DFT results

formula; symmetry; case; functional; surface energy [J/m2]
Mn4Fe2PtNi3; #99; (110) facet, slab thickness = 6.0 Å; r2SCAN; 1.97